Computed values

At the Ziman's formula (on r²SCAN's electron-phonon coupling, with PBEsol's spin-orbit correction) level, rhombohedral Li3Ir2In3 in No. 160 shows a d ln ρe-ph/dT at room temperature (r2SCAN, SOC-corrected where applicable) of 0.358 % per K.
At the r2SCAN level, BaAgO2 in P4/mmm shows a lowest plasma energy ħω_p over all polarisations of 0.41 eV, an intermediate-to-maximum principal plasma frequency ratio of 1, a solar absorptance of a flat surface of 55 %, a luminous transmittance in daylight (10 nm film) of 89 %, a −ε1/ε2 at 633 nm of 0.00 and a R(633 nm) of 44 %.
According to r²SCAN+rVV10, Tb5GeTe4 in I4/m has a cell volume per atom of 28 A^3/atom.
According to r2SCAN, cubic MgHf3N4 in No. 221 has a cell volume per atom of 11 A^3/atom.
According to PBE0, triclinic Sr4Hf3TiO12 in No. 2 has an electronic dielectric constant of 4.12, a min ω_opt(Γ) of 68 cm-1 and a highest phonon frequency at Γ with the non-analytical term correction of 840 cm-1.
At the r2SCAN level, the (11-20) facet of corundum-type dititanium trioxide in No. 167 shows a surface energy of 1.4 J m⁻².
According to r2SCAN, triclinic V2Si2O7 in No. 2 has a formation enthalpy of -2.8 eV/atom.
At the r2SCAN level, the (201) facet of monoclinic Hf4ZrC4 in No. 12 shows a surface energy of 2.4 J m⁻².
According to r2SCAN, orthorhombic CaHf3N4 in No. 65 has a D_calc of 10.87 g/cm3, an energy above the convex hull of competing phases of 25 meV atom⁻¹, a crystal binding energy relative to isolated atoms of 6.94 eV/atom and a Fermi-level density of states of 0.20 per eV per atom.
Experiment gives GaAs (F-43m) a static permittivity of 12.9 (zincblende). At the r2SCAN level, cubic gallium monoarsenide shows a low-frequency dielectric constant of 14.
According to r²SCAN+rVV10, trigonal BiPd2Te3 in No. 164 has a B0 of 62 GPa.
At the r2SCAN level, the (10-11) facet of rhombohedral La2MgNi9 in No. 160 shows a surface energy of 1.6 J m⁻².
At the r2SCAN level, RaMg2(AsO4)2 in R-3 shows a calculated band gap Eg of 4.5 eV.
According to r2SCAN, the (10-1) facet of monoclinic La5Pt2O12 in No. 12 has a surface energy of 1.0 J m⁻².
At the r2SCAN level, orthorhombic ZrPt2Cu in No. 59 shows a cell volume per atom of 16 A^3/atom.
According to r²SCAN+rVV10, orthorhombic La2GeSi2 in No. 63 has a formation enthalpy of -0.8 eV/atom.
At the r²SCAN+rVV10 level, Cd5Se4S in R3m shows a formation enthalpy of -0.7 eV/atom.
According to r²SCAN+rVV10, monoclinic Ag2CdSiTe2Se2 in No. 5 has a calculated band gap Eg of 0.8 eV.
According to Boltzmann transport at a constant relaxation time (r²SCAN's bands fitted to HSE06's, with spin-orbit coupling), rhombohedral Ge2TeSe in No. 160 (temperature: 900, bands: hse06, doping: 19) has a Seebeck coefficient at 900 K and a hole concentration of 10¹⁹ cm⁻³ in the constant relaxation time approximation of 406 μV K⁻¹, a hole inertial (conductivity) effective mass at 900 K for p = 10¹⁹ cm⁻³ of 0.29 mₑ, a Fermi surface complexity factor at a hole concentration of 10¹⁹ cm⁻³ and 900 K of 6.9, a (S²σ)_max for hole doping (CRTA, τ = 10 fs, T = 900 K) of 88.3 μW/(cm K²), a best-axis power factor S²σ at optimal hole doping at 900 K for a relaxation time of 10 fs of 94.1 μW/(cm K²) and a p-type power factor anisotropy at 900 K (best-axis peak over worst-axis value at the same doping) of 1.2.
According to r2SCAN, orthorhombic Ti4Mn3Rh in No. 47 has a D_calc of 6.95 g/cm3, an energy above the convex hull of competing phases of 17 meV atom⁻¹, a crystal binding energy relative to isolated atoms of 4.57 eV/atom and a Fermi-level density of states of 0.59 per eV per atom.
According to r2SCAN, SnSb3 in R-3m has a magnetic moment of 0.0 Bohr magnetons per atom.
According to an optimally tuned hybrid (PBE-based), ferroelectric LiTaO3 in R3c has a tuned short-range Hartree–Fock exchange fraction of 25.7 % and a Wannier function spread (tuning orbital) of 1.07 Å².
According to r²SCAN+U, CaV3O8 in P21/m has an average sound velocity vm of 3.98 km s⁻¹, a fastest elastic wave speed in any crystal direction of 7.90 km s⁻¹, a minimum sound velocity over all directions of 2.63 km s⁻¹, a longitudinal acoustic impedance of the polycrystalline aggregate of 22.7 MRayl and a minimum lattice thermal conductivity at room temperature (Cahill model) of 1.18 W/(m K).
At the r2SCAN level, Pt5Ge2 in C2/c shows a B0 of 193 GPa.
At the r2SCAN level, tetragonal BeCN2 in No. 119 shows a r2SCAN-BTE κl ∥ a at room temperature of 63.32 W/(m K), a b-axis lattice thermal conductivity at room temperature from the Boltzmann transport equation with r2SCAN of 63.32 W/(m K), a lattice thermal conductivity along [001] at room temperature obtained by solving the BTE with r2SCAN force constants of 50.03 W/(m K), a Λ at κ_cum/κL = 0.5 (r2SCAN phonon BTE, 300 K) of 38.0 nm, an average lattice thermal conductivity κL at room temperature without isotope scattering (Boltzmann transport equation, r2SCAN) of 59.01 W/(m K) and a Γ_4ph/Γ_total of heat-carrying phonons at room temperature (r2SCAN, BTE) of 15.0 %.
At the r²SCAN+rVV10 level, rhombohedral Sc2GeTe4 in No. 166 shows a B0 of 34 GPa.
According to r²SCAN+rVV10, the (111) facet of chalcopyrite-type zinc tin antimonide has a surface energy of 0.7 J m⁻².
According to HSE06, YSbO4 in P-1 (temperature: 300) has a lattice thermal cond. κ_latt ∥ c (T = 300 K, HSE06, Boltzmann eq.) of 4.37 W/(m K).
According to r2SCAN, the (2-1-13) facet of rhombohedral Ag6MoCl12 in No. 148 has a work function Φ of 6.5 eV.
At the TASK level, orthorhombic Ca2ZnP2 in No. 36 shows a calculated energy difference ΔEg between the smallest direct and fundamental band gaps in TASK of 0.29 eV.
At the r2SCAN level, monoclinic Zn2Ge2AsP3 in No. 5 shows a cell volume per atom of 21 A^3/atom.
According to fully quasi-harmonic phonons in HSE06 (with r²SCAN's k-mesh correction), tetragonal Cu8Ge in No. 139 has a directionally averaged coefficient of linear thermal expansion at room temperature from HSE06 within the full quasiharmonic approximation of 21.9 ×10⁻⁶ K⁻¹.